First-principles data

hcp Ru (11-21)[1-100] symmetric tilt grain boundary containing Mo, 1 solute atom per 0.84 nm² by GGA-PBEsol (remark: the same calculation in r2SCAN missed its lab check) -> segregation energy at the most stable site, relative to a substitutional site in bulk Ru (negative = favorable segregation) -0.18 eV